Calculated properties

* ZB AlN containing 25% zinc and 25% silicon (cation basis), zero stress, one Al24Zn12Si12N48 special quasirandom structure (SQS): r2SCAN+rVV10 effective coordination number of aluminum 3.9, average bond length lav of Al 1.879 Å, effective coordination number of silicon 3.9, average bond length lav of Si 1.764 Å, effective coordination number of zinc 3.9, average bond length lav of Zn 1.999 Å
* layered hexagonal AlN alloyed with Sc (41.7% of the cation sublattice), flat layers imposed, Al28Sc20N48 SQS supercell, one configuration, coherent with wurtzite (0001) at +2% biaxial strain: r2SCAN+rVV10 effective coordination number of aluminum 4.1, average bond length lav of Al 1.931 Å, effective coordination number of scandium 4.6, average bond length lav of Sc 2.083 Å, effective coordination number of nitrogen 4.2, average bond length lav of N 1.986 Å
* wurtzite AlN with Y on 8.33% of the cation sites, stress-free, one quasi-random Al44Y4N48 cell: r2SCAN+rVV10 effective coordination number of aluminum 4.0, average bond length lav of Al 1.899 Å, effective coordination number of yttrium 4.1, average bond length lav of Y 2.191 Å, effective coordination number of nitrogen 3.8, average bond length lav of N 1.906 Å
* layered hexagonal AlN alloyed with Y (41.7% of the cation sublattice), flat layers imposed, zero stress, one Al28Y20N48 special quasirandom structure (SQS): r2SCAN+rVV10 effective coordination number of aluminum 3.9, average bond length lav of Al 1.967 Å, effective coordination number of yttrium 4.6, average bond length lav of Y 2.263 Å, effective coordination number of nitrogen 3.6, average bond length lav of N 2.041 Å
* cubic (zinc blende) AlN with 18.8 cation% substitutional Ca and compensating N vacancies (6.25% of N sites), zero stress, one Al39Ca9N45 special quasirandom structure (SQS): r2SCAN+rVV10 effective coordination number of aluminum 3.8, average bond length lav of Al 1.891 Å, effective coordination number of calcium 3.5, average bond length lav of Ca 2.284 Å, effective coordination number of nitrogen 3.5, average bond length lav of N 1.899 Å
* wurtzite AlN with Si on 6.25% of the cation sites and compensating vacancies on 2.08% of the cation sites, (0001) film at +1% biaxial strain, one quasi-random Al44Si3N48 cell: r2SCAN+rVV10 effective coordination number of aluminum 4.0, average bond length lav of Al 1.895 Å, effective coordination number of silicon 3.9, average bond length lav of Si 1.771 Å, effective coordination number of nitrogen 3.9, average bond length lav of N 1.884 Å
* B3-type AlN with Cr at 33.3% cation-site occupancy, zero stress, one Al32Cr16N48 special quasirandom structure (SQS): r2SCAN+rVV10 (remark: an electronic state is unsure) effective coordination number of aluminum 4.0, average bond length lav of Al 1.888 Å, effective coordination number of chromium 4.0, average bond length lav of Cr 1.946 Å, effective coordination number of nitrogen 4.0, average bond length lav of N 1.905 Å
* B1-phase Al0.83Sc0.17N with Y occupying 8.33% of cation sites, zero stress, one Al36Sc8Y4N48 special quasirandom structure (SQS): r2SCAN+rVV10 effective coordination number of aluminum 5.8, average bond length lav of Al 2.064 Å, effective coordination number of scandium 5.8, average bond length lav of Sc 2.163 Å, effective coordination number of yttrium 5.9, average bond length lav of Y 2.252 Å
* Ca-Hf co-doped h-BN-like AlN (25% Ca, 25% Hf of cation sites), constrained to be planar, zero stress, one Al24Ca12Hf12N48 special quasirandom structure (SQS): r2SCAN+rVV10 effective coordination number of aluminum 4.1, average bond length lav of Al 1.979 Å, effective coordination number of calcium 4.7, average bond length lav of Ca 2.304 Å, effective coordination number of hafnium 4.5, average bond length lav of Hf 2.104 Å
* antipolar orthorhombic (Pbca) Hf0.5Zr0.5O2 with Al on 6.25% of the cation sites, Sc on 6.25% of the cation sites and compensating vacancies on 3.12% of the O sites, stress-free, one quasi-random Hf14Zr14Al2Sc2O62 cell: r2SCAN+rVV10 effective coordination number of aluminum 5.4, average bond length lav of Al 1.929 Å, effective coordination number of hafnium 6.7, average bond length lav of Hf 2.123 Å, effective coordination number of zirconium 6.5, average bond length lav of Zr 2.135 Å
* Mg/W co-substituted wurtzite AlN with cation-site fractions of 12.5% Mg and 4.17% W, zero stress, one Al40Mg6W2N48 special quasirandom structure (SQS): r2SCAN+rVV10 effective coordination number of aluminum 3.9, average bond length lav of Al 1.888 Å, effective coordination number of magnesium 3.9, average bond length lav of Mg 2.045 Å, effective coordination number of tungsten 4.0, average bond length lav of W 1.871 Å
* layered hexagonal (held flat) AlN with Mg on 25% of the cation sites and Ta on 12.5% of the cation sites, clamped to the wurtzite phase's (0001) plane at 0% biaxial strain, one quasi-random Al30Mg12Ta6N48 cell: r2SCAN+rVV10 effective coordination number of aluminum 3.7, average bond length lav of Al 1.853 Å, effective coordination number of tantalum 4.1, average bond length lav of Ta 1.951 Å, effective coordination number of magnesium 3.9, average bond length lav of Mg 1.980 Å
* rutile TiO2 with 1 Ti replaced by Al and 1 interstitial lithium in a supercell of 16 formula units, space group Cm, lowest-energy configuration sampled, fully relaxed at zero pressure: r2SCAN+rVV10 (remark: not checked against measurements; the rutile cell can't hold a distortion that may lower it) Al effective coordination number 6, largest Al displacement magnitude u_max from ideal positions 0.01 Å, largest O displacement magnitude u_max from ideal positions 0.14 Å, mean distance between lithium and its coordinating neighbours 1.939 Å, shortest bond distance involving lithium 1.814 Å, Li effective coordination number 5
* Mg/Zr co-substituted wurtzite Al0.75Sc0.25N with cation-site fractions of 4.17% Mg and 4.17% Zr, zero stress, one Al32Sc12Zr2Mg2N48 special quasirandom structure (SQS): r2SCAN+rVV10 effective coordination number of aluminum 4.0, average bond length lav of Al 1.904 Å, effective coordination number of zirconium 4.0, average bond length lav of Zr 2.057 Å, effective coordination number of scandium 4.0, average bond length lav of Sc 2.079 Å
* rock salt AlN with Zn on 16.7% of the cation sites and Ti on 16.7% of the cation sites, stress-free, one quasi-random Al32Zn8Ti8N48 cell: r2SCAN+rVV10 effective coordination number of aluminum 5.9, average bond length lav of Al 2.038 Å, effective coordination number of titanium 5.7, average bond length lav of Ti 2.052 Å, effective coordination number of zinc 5.9, average bond length lav of Zn 2.133 Å
* wurtzite AlN with La on 8.33% of the cation sites, (0001) film at -1% biaxial strain, one quasi-random Al44La4N48 cell: r2SCAN+rVV10 effective coordination number of aluminum 4.0, average bond length lav of Al 1.895 Å, effective coordination number of lanthanum 4.1, average bond length lav of La 2.301 Å, effective coordination number of nitrogen 3.7, average bond length lav of N 1.899 Å
* layered hexagonal (held flat) Al0.67Sc0.33N with La on 8.33% of the cation sites, clamped to the wurtzite phase's (0001) plane at +3% biaxial strain, one quasi-random Al28Sc16La4N48 cell: r2SCAN+rVV10 effective coordination number of aluminum 3.9, average bond length lav of Al 1.932 Å, effective coordination number of scandium 4.4, average bond length lav of Sc 2.098 Å, effective coordination number of lanthanum 4.7, average bond length lav of La 2.323 Å
* B3-type Al0.75Sc0.25N with La at 2.08% cation-site occupancy, zero stress, one Al35Sc12LaN48 special quasirandom structure (SQS): r2SCAN+rVV10 effective coordination number of aluminum 4.0, average bond length lav of Al 1.911 Å, effective coordination number of scandium 4.0, average bond length lav of Sc 2.067 Å, effective coordination number of lanthanum 4.0, average bond length lav of La 2.293 Å
* wurtzite Al0.75Sc0.25N with Be on 8.33% of the cation sites and O on 8.33% of the anion sites, zero stress, one Al32Sc12Be4N44O4 special quasirandom structure (SQS): r2SCAN+rVV10 effective coordination number of aluminum 4.0, average bond length lav of Al 1.891 Å, effective coordination number of beryllium 3.0, average bond length lav of Be 1.699 Å, effective coordination number of scandium 4.0, average bond length lav of Sc 2.069 Å
* Gd-doped wurtzite AlN with Gd on 16.7% of cation sites, (0001) epitaxial film, +2% biaxial strain, alloy modeled by one Al40Gd8N48 SQS: r2SCAN+rVV10 effective coordination number of aluminum 3.9, average bond length lav of Al 1.926 Å, effective coordination number of gadolinium 4.1, average bond length lav of Gd 2.261 Å, effective coordination number of nitrogen 3.6, average bond length lav of N 1.942 Å
* polar orthorhombic (Pca21) ZrO2 with Al on 6.25% of the cation sites and compensating vacancies on 1.56% of the O sites, (111) epitaxial film, -1% biaxial strain, alloy modeled by one Zr30Al2O63 SQS: r2SCAN+rVV10 (remark: the polar phase is strongly distorted) effective coordination number of aluminum 4.9, average bond length lav of Al 1.879 Å, effective coordination number of zirconium 6.5, average bond length lav of Zr 2.132 Å, effective coordination number of oxygen 3.2, average bond length lav of O 2.111 Å
* zinc blende Al0.75Sc0.25N with Ca on 2.08% of the cation sites and Hf on 2.08% of the cation sites, stress-free, one quasi-random Al34Sc12HfCaN48 cell: r2SCAN+rVV10 effective coordination number of aluminum 4.0, average bond length lav of Al 1.910 Å, effective coordination number of scandium 4.0, average bond length lav of Sc 2.067 Å, effective coordination number of calcium 4.0, average bond length lav of Ca 2.229 Å
* tetragonal HfO2 (P42/nmc) whose cation sites are 6.25% Al and 6.25% Sc and whose O sites are 3.12% vacant for charge compensation, zero stress, one Hf28Al2Sc2O62 special quasirandom structure (SQS): r2SCAN+rVV10 (remark: the tetragonal cell is distorted, and is tetragonal only on average) effective coordination number of aluminum 4.0, average bond length lav of Al 1.800 Å, effective coordination number of hafnium 6.6, average bond length lav of Hf 2.127 Å, effective coordination number of scandium 6.1, average bond length lav of Sc 2.147 Å
* cubic (zinc blende) Al0.67Sc0.33N with 6.25 cation% substitutional Ca and compensating N vacancies (2.08% of N sites), zero stress, one Al29Sc16Ca3N47 special quasirandom structure (SQS): r2SCAN+rVV10 effective coordination number of aluminum 3.9, average bond length lav of Al 1.906 Å, effective coordination number of scandium 3.9, average bond length lav of Sc 2.077 Å, effective coordination number of calcium 3.7, average bond length lav of Ca 2.270 Å